When rhombohedral manganese sulfide (space group R3̄m) is calculated with LDA, the electron effective mass is 0.74 m_e. We ran r2SCAN on cubic lead aluminum bismuth oxide (Pb₂AlBiO₆) (space group Fm3̄m) (under 8 GPa pressure) and found that its electron effective mass is 0.27 m_e. When tetragonal calcium zirconium titanium oxide (Ca₂ZrTiO₆) (space group P4/mmm) is calculated with PBE, the electron effective mass is 0.59 m_e. When tetragonal yttrium scandium aluminum oxide (Y₂ScAlO₆) (space group P4/mmm) is calculated with PBEsol, the electron effective mass is 0.48 m_e. When trigonal calcium beryllium nitride (CaBe₂N₂) (space group P3̄m1) is calculated with rSCAN, the electron effective mass is 0.62 m_e. When orthorhombic TiSi₂O₆ (space group C222) (-1.5% biaxial strain parallel to (001)) is calculated with PBEsol (remark: doubtful), the electron effective mass is 3.25 m_e. We ran PBEsol on an ultrathin sheet of BiSbSe₃ (biaxially strained in plane by +1.5%) and found that its electron effective mass is 0.11 m_e. When orthorhombic sodium oxide (space group Pnma) (+1% [100] uniaxial strain) is calculated with LDA, the electron effective mass is 0.28 m_e. When orthorhombic potassium gold zirconium sulfide (KAuZrS₃) (space group Cmcm) is calculated with PBE (remark: doubtful), the electron effective mass is 0.75 m_e. We ran LDA on monoclinic gallium aluminum arsenide (GaAlAs₂) (space group Cm) (+0.8% [100] uniaxial strain) and found that its electron effective mass is 0.06 m_e. We ran r2SCAN on triclinic indium gallium aluminum arsenide (In₂Ga₃AlAs₆) (space group P1) (+1.2% biaxial strain parallel to (001)) and found that its electron effective mass is 0.05 m_e. We ran PBE on wurtzite lithium iodide (biaxially strained by -2.25% in the (0001) plane, cell otherwise fixed) and found that its electron effective mass is 0.34 m_e.